First-principles data

Within r2SCAN+rVV10, triclinic C₁₀H₁₀Cl₆N₂O₂U (#2) is found to have an elastic stiffness constant C44 of 11.9 GPa, an elastic stiffness constant C55 of 2.6 GPa, an elastic stiffness constant C66 of 6.6 GPa, an elastic stiffness constant C14 of -3.2 GPa, an elastic stiffness constant C15 of 0.3 GPa and an elastic stiffness constant C16 of 2.0 GPa.
Within DFT-r2SCAN, tetragonal MnCo₂AuN (#123) is found to have an elastic stiffness constant C11 of 324 GPa, an elastic stiffness constant C12 of 143 GPa, an elastic stiffness constant C13 of 113 GPa, an elastic stiffness constant C33 of 303 GPa, an elastic stiffness constant C44 of 73.8 GPa and an elastic stiffness constant C66 of 97.4 GPa.
Within r2SCAN+rVV10, triclinic C₄H₇CdN₃O₆S (#2) is found to have an elastic stiffness constant C44 of 10.5 GPa, an elastic stiffness constant C55 of 11.7 GPa, an elastic stiffness constant C66 of 16.0 GPa, an elastic stiffness constant C14 of -3.5 GPa, an elastic stiffness constant C15 of -0.1 GPa and an elastic stiffness constant C16 of -3.0 GPa.
WPt12In3 (P4/mmm) was studied in DFT-r2SCAN, where its elastic stiffness constant C11 equals 315 GPa, its elastic stiffness constant C12 equals 192 GPa, its elastic stiffness constant C13 equals 188 GPa, its elastic stiffness constant C33 equals 304 GPa, its elastic stiffness constant C44 equals 92.2 GPa and its elastic stiffness constant C66 equals 99.0 GPa.
monoclinic CoRuIr₃ (#12) was studied in DFT-r2SCAN, where its elastic stiffness constant C44 equals 163 GPa, its elastic stiffness constant C55 equals 167 GPa, its elastic stiffness constant C66 equals 141 GPa, its elastic stiffness constant C15 equals 43.5 GPa, its elastic stiffness constant C25 equals 1.4 GPa and its elastic stiffness constant C35 equals -22.1 GPa.
monoclinic Sn₃Se₂S₂ (#12) was studied in r2SCAN+rVV10, where its elastic stiffness constant C11 equals 84.2 GPa, its elastic stiffness constant C12 equals 36.7 GPa, its elastic stiffness constant C13 equals 15.6 GPa, its elastic stiffness constant C22 equals 102 GPa, its elastic stiffness constant C23 equals 15.9 GPa and its elastic stiffness constant C33 equals 42.5 GPa.
tetragonal MgCo₄Sn₆ (#121) was studied in DFT-r2SCAN, where its elastic stiffness constant C11 equals 199 GPa, its elastic stiffness constant C12 equals 53.0 GPa, its elastic stiffness constant C13 equals 73.4 GPa, its elastic stiffness constant C33 equals 202 GPa, its elastic stiffness constant C44 equals 70.8 GPa and its elastic stiffness constant C66 equals 37.0 GPa.
orthorhombic Ag₃PtF₈ (#21) was studied in DFT-r2SCAN (remark: elastically unstable), where its elastic stiffness constant C44 equals 4.4 GPa, its elastic stiffness constant C55 equals 6.0 GPa and its elastic stiffness constant C66 equals -1.5 GPa.